DFT results

Y2GeSe (space group R-3m); r2SCAN+rVV10; ε2^inter(3 eV) 8.2; ε2^inter(5 eV) 7.4
SrNi2Ga5 (space group Immm); r2SCAN; ε2^inter(0.5 eV) 42; ε2^inter(0.75 eV) 43; ε2^inter(1 eV) 46; ε2^inter(1.25 eV) 39; ε2^inter(1.5 eV) 28; ε2^inter(2 eV) 18
Sr3Pd2Al9 (space group Immm); r2SCAN; ε2^inter(3 eV) 12; ε2^inter(5 eV) 5.4
Ba12In3O4 (space group Im-3); r2SCAN+rVV10; ε2^inter(0.5 eV) 31; ε2^inter(0.75 eV) 24; ε2^inter(1 eV) 18; ε2^inter(1.25 eV) 12; ε2^inter(1.5 eV) 8.6; ε2^inter(2 eV) 8.9
FeB-type hafnium monoboride (space group Pnma); r2SCAN; ε2^inter(0.5 eV) 20; ε2^inter(0.75 eV) 15; ε2^inter(1 eV) 9.5; ε2^inter(1.25 eV) 8.8; ε2^inter(1.5 eV) 11; ε2^inter(2 eV) 14
Y2Cu3In (space group Fmmm); r2SCAN; ε2^inter(3 eV) 6.3; ε2^inter(5 eV) 6.6
TiVRh6 (space group P4/mmm); r2SCAN; ε2^inter(3 eV) 25; ε2^inter(5 eV) 6.1
SrAl2SnSi (space group P3m1); r2SCAN; ε2^inter(3 eV) 28; ε2^inter(5 eV) 7.5
IrZn4 (space group C2/c); r2SCAN; ε2^inter(3 eV) 14; ε2^inter(5 eV) 9.3
Y3RhCu3 (space group C2/m); r2SCAN; ε2^inter(3 eV) 10; ε2^inter(5 eV) 5.6
ZrPd2Pt8 (space group C2/m); r2SCAN; ε2^inter(3 eV) 14; ε2^inter(5 eV) 7.2
CuSbSe3 (space group Cmc21); r2SCAN+rVV10; ε2^inter(3 eV) 8.0; ε2^inter(5 eV) 9.4
YPd4Au8 (space group I4/mmm); r2SCAN; ε2^inter(3 eV) 12; ε2^inter(5 eV) 5.6
MgCr2Ir3 (space group P4/mmm); r2SCAN; ε2^inter(3 eV) 23; ε2^inter(5 eV) 7.6
TaV5W6 (space group Immm); r2SCAN; ε2^inter(3 eV) 20; ε2^inter(5 eV) 23
Sr2Ga7Ge (space group P-4m2); r2SCAN; ε2^inter(3 eV) 22; ε2^inter(5 eV) 5.6
La3RhIrPdSn3 (space group P-6); r2SCAN; ε2^inter(3 eV) 15; ε2^inter(5 eV) 9.5
Ba3Pd2Zn3 (space group Cmcm); r2SCAN; ε2^inter(0.5 eV) 72; ε2^inter(0.75 eV) 42; ε2^inter(1 eV) 32; ε2^inter(1.25 eV) 27; ε2^inter(1.5 eV) 20; ε2^inter(2 eV) 12
Ti2AuGa2 (space group P4/mbm); r2SCAN; ε2^inter(3 eV) 15; ε2^inter(5 eV) 11
Nb3NiAl3Si2 (space group P-62m); r2SCAN; ε2^inter(3 eV) 17; ε2^inter(5 eV) 15
Sc5Cu4Ag (space group P4/mmm); r2SCAN; ε2^inter(3 eV) 8.0; ε2^inter(5 eV) 7.6
Ag3IrI2Cl6 (space group C2/m); r2SCAN+rVV10; ε2^inter(3 eV) 1.6; ε2^inter(5 eV) 2.9
U3ScSb5 (space group P63/mcm); r2SCAN+rVV10; ε2^inter(0.5 eV) 37; ε2^inter(0.75 eV) 26; ε2^inter(1 eV) 23; ε2^inter(1.25 eV) 22; ε2^inter(1.5 eV) 20; ε2^inter(2 eV) 22
La3Ni2PtSn3 (space group P-62m); r2SCAN; ε2^inter(3 eV) 16; ε2^inter(5 eV) 8.6
tricopper arsenide (space group I-43d); r2SCAN; ε2^inter(0.5 eV) 93; ε2^inter(0.75 eV) 45; ε2^inter(1 eV) 42; ε2^inter(1.25 eV) 30; ε2^inter(1.5 eV) 23; ε2^inter(2 eV) 19
La2NiPt3Ga4 (space group P-4m2); r2SCAN; ε2^inter(3 eV) 8.5; ε2^inter(5 eV) 7.4
Y4CSe3 (space group I4/mmm); r2SCAN; ε2^inter(0.5 eV) 12; ε2^inter(0.75 eV) 8.5; ε2^inter(1 eV) 7.1; ε2^inter(1.25 eV) 4.1; ε2^inter(1.5 eV) 2.2; ε2^inter(2 eV) 3.6
HfNbMoAl (space group F-43m); r2SCAN; ε2^inter(3 eV) 24; ε2^inter(5 eV) 7.9
Mg2Zr2Pt3 (space group R3m); r2SCAN; ε2^inter(3 eV) 10; ε2^inter(5 eV) 9.6
AuGaGe (space group F-43m); r2SCAN; ε2^inter(3 eV) 10; ε2^inter(5 eV) 4.2
Pd4AgZn5 (space group P4/mmm); r2SCAN; ε2^inter(3 eV) 7.6; ε2^inter(5 eV) 6.2
MgZrGe (space group Pnma); r2SCAN; ε2^inter(3 eV) 17; ε2^inter(5 eV) 12